Compound	Space group	System	Method	Remark	Result	experimental value
Al₂Mo₃N₆	P6₃/mcm, no. 193	-	r²SCAN+rVV10 with the gap of HSE06, with independent particles	-	max. principal RI (λ = 1550 nm) 3.70	-
GaP	Pnnm, no. 58	-	r2SCAN meta-GGA	-	computed energy gap 1.7 eV	GaP (cubic, F-43m): band gap 2.26 eV (300 K)
CoAlO₂	R3̄m, no. 166	-	r2SCAN meta-GGA	the magnetic order is undecided	magnetic moment per atom 0.5 Bohr magnetons per atom	-
KAlSn₅	P1, no. 1	temperature: 900, bands: hse06, carriers: holes, doping: 19	strained cells' stresses (r²SCAN+rVV10)	-	longitudinal (P-wave) modulus fed into AMSET 70 GPa	-
VO(PO₄)	P4/n, no. 85	-	r²SCAN+U	-	modulus of elasticity in shear 43 GPa; elastic modulus 97 GPa	-
Na₄Li₃Se	P4/nmm, no. 129	-	r2SCAN meta-GGA	-	modulus of elasticity in shear 7 GPa; elastic modulus 17 GPa	-
TaNbN2	P-6m2	-	DFT (PBEsol)	-	line resistivity at 8 nm linewidth and 300 K (square cross-section, spin-orbit effects included) 58.2 micro-ohm cm	-
Ba₂U₃O₁₁	Cm, no. 8	temperature: 600	r²SCAN+U	-	r²SCAN+U Boltzmann transport lattice thermal conductivity κ_lat along [001] at 600 K 1.24 W m-1 K-1	-